LaPdSi (I41md, #109) by r²SCAN → resistivity ρ at 300 K 82.0 uOhm cm